[r²SCAN] VRuO4 (space group Cmmm): electronic DOS in a window of about ±0.2 eV centered on the Fermi energy = 0.510 states/eV per atom
[GGA-PBE] IrRh2Al (space group P4/mmm) (remark: doubtful): electronic DOS in a window of about ±0.2 eV centered on the Fermi energy = 0.947 states/eV per atom